When melt-quenched amorphous 59.4SnO2–26GeO2–10.4ZnO–4.2Al2O3 (mol%) is calculated with r2SCAN+rVV10 (remark: a learned potential made the glass), the density is 5.742 g/cm³, the Young's modulus is 111 GPa, the mean coordination of the cations is 5.32, the mean bond length is 1.986 Å and the formation energy is -1.81 eV/atom.

We ran r2SCAN+rVV10 on melt-quenched amorphous 64.1HfO2–25.4WO3–10.5Al2O3 (mol%) (remark: a learned potential made the glass) and found that its density is 7.758 g/cm³, its mean coordination of the cations is 5.73, its mean bond length is 2.004 Å and its formation energy is -3.21 eV/atom.

We ran r2SCAN+rVV10 on melt-quenched amorphous 47.1Al2O3–52.9HfO2 (mol%) (remark: a learned potential made the glass) and found that its density is 5.945 g/cm³, its Young's modulus is 154 GPa, its mean coordination of the cations is 5.25, its mean bond length is 1.941 Å and its formation energy is -3.41 eV/atom.

We ran r2SCAN+rVV10 on melt-quenched amorphous Si0.78Al0.22O0.667N0.815 (remark: a learned potential made the glass) and found that its density is 2.879 g/cm³, its Young's modulus is 178 GPa, its mean coordination of the cations is 4.05, its mean bond length is 1.736 Å and its formation energy is -1.88 eV/atom.

When melt-quenched amorphous 60HfO2–33ZrO2–7SrO (mol%) is calculated with r2SCAN+rVV10 (remark: a learned potential made the glass), the density is 7.791 g/cm³, the Young's modulus is 142 GPa, the mean coordination of the cations is 6.47, the mean bond length is 2.158 Å and the formation energy is -3.69 eV/atom.

When melt-quenched amorphous Si0.89La0.11O0.176N1.179 is calculated with r2SCAN+rVV10 (remark: a learned potential made the glass), the density is 3.530 g/cm³, the Young's modulus is 202 GPa, the mean coordination of the cations is 4.38, the mean bond length is 1.906 Å and the formation energy is -1.39 eV/atom.

We ran r2SCAN+rVV10 on melt-quenched amorphous 26.7In2O3–34.7SnO2–32MgO–6.7Ga2O3 (mol%) (remark: a learned potential made the glass) and found that its density is 5.988 g/cm³, its Young's modulus is 116 GPa, its mean coordination of the cations is 5.40, its mean bond length is 2.084 Å and its formation energy is -2.02 eV/atom.

We ran r2SCAN+rVV10 on melt-quenched amorphous Sb25Sn13Ge11Te51 (remark: a learned potential made the glass) and found that its density is 5.889 g/cm³, its Young's modulus is 24.8 GPa, its mean coordination is 2.89, its mean bond length is 2.880 Å and its formation energy is -0.0211 eV/atom.

When melt-quenched amorphous 50ZrO2–33.7SiO2–16.3Y2O3 (mol%) is calculated with r2SCAN+rVV10 (remark: a learned potential made the glass), the density is 4.534 g/cm³, the Young's modulus is 112 GPa, the mean coordination of the cations is 5.78, the mean bond length is 2.092 Å and the formation energy is -3.51 eV/atom.

We ran r2SCAN+rVV10 on melt-quenched amorphous 54.1In2O3–9.8Ga2O3–19.7ZnO–16.4SnO2 (mol%) (remark: a learned potential made the glass) and found that its density is 6.578 g/cm³, its Young's modulus is 114 GPa, its mean coordination of the cations is 5.40, its mean bond length is 2.102 Å and its formation energy is -1.79 eV/atom.

We ran a learned potential on amorphous Al50La23Ta22Si5 oxide and found that its density is 5.162 g/cm³, its number density is 74.46 atoms/nm³ and its mean coordination of the cations is 5.386.

When melt-quenched amorphous 63ZnO–14SiO2–14WO3–9HfO2 (mol%) is calculated with r2SCAN+rVV10 (remark: a learned potential made the glass), the density is 5.875 g/cm³, the Young's modulus is 91.6 GPa, the mean coordination of the cations is 4.53, the mean bond length is 1.934 Å and the formation energy is -2.21 eV/atom.

When melt-quenched amorphous Si48As20Se32 is calculated with r2SCAN+rVV10 (remark: a learned potential made the glass), the density is 3.410 g/cm³, the Young's modulus is 39.4 GPa, the mean coordination is 3.17, the mean bond length is 2.354 Å and the formation energy is -0.123 eV/atom.

When melt-quenched amorphous 24.2Al2O3–41SiO2–34.8HfO2 (mol%) is calculated with r2SCAN+rVV10 (remark: a learned potential made the glass), the density is 4.731 g/cm³, the Young's modulus is 125 GPa, the mean coordination of the cations is 4.85, the mean bond length is 1.869 Å and the formation energy is -3.24 eV/atom.

When amorphous Ta92Sc8 oxide is calculated with r2SCAN+rVV10 (remark: a learned potential made the glass), the density is 7.189 g/cm³, the Young's modulus is 80.6 GPa, the mean coordination of the cations is 5.57, the mean bond length is 1.963 Å and the formation energy is -3.07 eV/atom.

When amorphous Zr44La22Al20Hf14 oxide is calculated with r2SCAN+rVV10 (remark: a learned potential made the glass), the density is 5.870 g/cm³, the Young's modulus is 123 GPa, the mean coordination of the cations is 6.21, the mean bond length is 2.172 Å and the formation energy is -3.64 eV/atom.